Simulation summary

2H-MoS2 (P63/mmc) containing 2.3×10²¹ cm⁻³ substitutional N_S defects (6.25% of S sites), bulk layered structure, periodically repeated neutral impurities, r2SCAN+rVV10 lattice of the pure host, spin-orbit coupling not included by HSE06 on r2SCAN+rVV10 geometries (remark: not checked against measurements; its carriers are neither clearly free nor bound) => shift of the conduction band minimum on doping, referenced to the host atomic cores 0.147 eV, band-unfolding weight of the CBM state 87 %, N character at the bottom of the conduction band 0.8 %
3C-SiC:B (F-43m, 1.56% of C sites, [B] = 7.6×10²⁰ cm⁻³), neutral dopants in a periodic supercell, undoped r2SCAN lattice parameters, without SOC by r2SCAN (remark: not checked against measurements; its carriers are neither clearly free nor bound) => shift of the conduction band minimum on doping, referenced to the host atomic cores 0.035 eV, band-unfolding weight of the CBM state 100 %, B character at the bottom of the conduction band 0.5 %, CBM exchange splitting ΔEex (minority − majority) 0.004 eV
Ga-substituted 4H-SiC (P63mc, 2.78% of C atoms replaced, dopant density 1.3×10²¹ cm⁻³), r2SCAN cell dimensions of the dopant-free crystal, periodic neutral dopants, h site 4-fold coordinated by Si, local point group 3m, spin-orbit effects excluded by HSE06 on r2SCAN geometries (remark: not checked against measurements; another form is close in energy, and other methods may prefer it) => shift of the conduction band minimum on doping, referenced to the host atomic cores 0.003 eV, band-unfolding weight of the CBM state 95 %, Ga character at the bottom of the conduction band 3.9 %, CBM exchange splitting ΔEex (minority − majority) 0.012 eV
S-substituted SnO2 (P42/mnm, O-site dopant fraction x = 3.12%, N_S = 1.7×10²¹ cm⁻³), periodic array of neutral dopants, at the undoped r2SCAN lattice, site symmetry m, no spin-orbit coupling by LAK on r2SCAN geometries (remark: not checked against measurements; another form is close in energy, and other methods may prefer it) => shift of the conduction band minimum on doping, referenced to the host atomic cores 0.168 eV, band-unfolding weight of the CBM state 96 %, S character at the bottom of the conduction band 2.2 %
B-doped InGaZnO4 (R3m, 25% of Ga sites substituted, 3.1×10²¹ cm⁻³), crystal with Ga and Zn in separate layers, periodic array of neutral dopants, at the undoped r2SCAN lattice, site symmetry 3m, no spin-orbit coupling by TASK on r2SCAN geometries (remark: not checked against measurements) => shift of the conduction band minimum on doping, referenced to the host atomic cores -0.133 eV, band-unfolding weight of the CBM state 79 %, B character at the bottom of the conduction band 2.8 %
Nb-doped InGaZnO4 (R3m, 25% of Zn sites substituted, 3.1×10²¹ cm⁻³), periodically doped crystal, Ga and Zn segregated by layer, neutral dopants, cell held at the pristine r2SCAN size and shape, no spin-orbit interaction by r2SCAN (remark: not checked against measurements) => shift of the conduction band minimum on doping, referenced to the host atomic cores -0.020 eV, band-unfolding weight of the CBM state 96 %, Nb character at the bottom of the conduction band 1.3 %, CBM exchange splitting ΔEex (minority − majority) 0.063 eV
3C-SiC (F-43m) with N on 3.12% of the Si sites (1.5×10²¹ cm⁻³), periodic array of neutral dopants, at the undoped r2SCAN lattice, site symmetry 3m, no spin-orbit coupling by TASK on r2SCAN geometries (remark: not checked against measurements) => shift of the conduction band minimum on doping, referenced to the host atomic cores 0.119 eV, band-unfolding weight of the CBM state 85 %, N character at the bottom of the conduction band 2.8 %, CBM exchange splitting ΔEex (minority − majority) -0.056 eV
germanium-doped 4H-SiC (P6_3mc) with [Ge_C] = 3.8×10²⁰ cm⁻³ (0.781% of that sublattice), periodic supercell, dopant charge state q = 0, k site next to 4 Si, undoped r2SCAN cell parameters, site point group 3m, SOC not included by TASK on r2SCAN geometries (remark: not checked against measurements; another form is close in energy, and other methods may prefer it) => shift of the conduction band minimum on doping, referenced to the host atomic cores -0.004 eV, band-unfolding weight of the CBM state 96 %, Ge character at the bottom of the conduction band 0.8 %
3C-SiC (F-43m) containing 1.8×10²¹ cm⁻³ of substitutional N_Si (3.7% of the Si sublattice), regular array of uncharged dopant atoms, r2SCAN-optimized cell of the undoped host, site point group 3m, spin-orbit effects omitted by TASK on r2SCAN geometries (remark: not checked against measurements) => shift of the conduction band minimum on doping, referenced to the host atomic cores 0.124 eV, band-unfolding weight of the CBM state 84 %, N character at the bottom of the conduction band 7.1 %, CBM exchange splitting ΔEex (minority − majority) -0.160 eV
3C-SiC (F-43m) containing 1.5×10²¹ cm⁻³ of substitutional In_Si (3.12% of the Si sublattice), neutral dopants in a periodic supercell, undoped r2SCAN lattice parameters, without SOC by TASK on r2SCAN geometries (remark: not checked against measurements; its carriers are neither clearly free nor bound) => shift of the conduction band minimum on doping, referenced to the host atomic cores 0.120 eV, band-unfolding weight of the CBM state 96 %, In character at the bottom of the conduction band 3.3 %, CBM exchange splitting ΔEex (minority − majority) 0.003 eV
Sn-substituted 4H-SiC (P63mc, 2.08% of C atoms replaced, dopant density 1.0×10²¹ cm⁻³), r2SCAN cell dimensions of the dopant-free crystal, periodic neutral dopants, h site 4-fold coordinated by Si, local point group 3m, spin-orbit effects excluded by TASK on r2SCAN geometries (remark: not checked against measurements; another form is close in energy, and other methods may prefer it) => shift of the conduction band minimum on doping, referenced to the host atomic cores -0.046 eV, band-unfolding weight of the CBM state 95 %, Sn character at the bottom of the conduction band 3.2 %
3C-SiC (F-43m) containing 1.5×10²¹ cm⁻³ of substitutional Al_C (3.12% of the C sublattice), neutral dopants in a periodic supercell, undoped r2SCAN lattice parameters, without SOC by LAK on r2SCAN geometries (remark: not checked against measurements) => shift of the conduction band minimum on doping, referenced to the host atomic cores -0.002 eV, band-unfolding weight of the CBM state 96 %, Al character at the bottom of the conduction band 2.7 %, CBM exchange splitting ΔEex (minority − majority) 0.022 eV
Se-doped InGaZnO4 (R3m, 6.25% of O sites substituted, 3.1×10²¹ cm⁻³), crystal with Ga and Zn in separate layers, periodic array of neutral dopants, site beside 1 Ga and 3 Zn, at the undoped r2SCAN lattice, site symmetry 3m, no spin-orbit coupling by LAK on r2SCAN geometries (remark: not checked against measurements; another form is close in energy, and other methods may prefer it) => shift of the conduction band minimum on doping, referenced to the host atomic cores 0.164 eV, band-unfolding weight of the CBM state 92 %, Se character at the bottom of the conduction band 2.5 %
2H-MoSe2 (P63/mmc) containing 2.0×10²¹ cm⁻³ substitutional N_Se defects (6.25% of Se sites), bulk layered structure, periodically repeated neutral impurities, r2SCAN+rVV10 lattice of the pure host, spin-orbit coupling not included by HSE06 on r2SCAN+rVV10 geometries (remark: not checked against measurements; its carriers are neither clearly free nor bound) => shift of the conduction band minimum on doping, referenced to the host atomic cores 0.160 eV, band-unfolding weight of the CBM state 82 %, N character at the bottom of the conduction band 0.6 %
Ti-doped InGaZnO4 (R3m, 25% of Zn sites substituted, 3.1×10²¹ cm⁻³), periodically doped crystal, Ga and Zn segregated by layer, neutral dopants, cell held at the pristine r2SCAN size and shape, no spin-orbit interaction by LAK on r2SCAN geometries (remark: not checked against measurements; dopant states pin the Fermi level, so the carrier count is an estimate) => shift of the conduction band minimum on doping, referenced to the host atomic cores 0.045 eV, band-unfolding weight of the CBM state 97 %, Ti character at the bottom of the conduction band 1.2 %, CBM exchange splitting ΔEex (minority − majority) 0.024 eV
Ge-doped GaN (P63mc, 2.08% of N sites substituted, 9.2×10²⁰ cm⁻³), neutral dopants in a periodic supercell, undoped r2SCAN lattice parameters, without SOC by LAK on r2SCAN geometries (remark: not checked against measurements) => shift of the conduction band minimum on doping, referenced to the host atomic cores 0.086 eV, band-unfolding weight of the CBM state 94 %, Ge character at the bottom of the conduction band 0.9 %, CBM exchange splitting ΔEex (minority − majority) 0.013 eV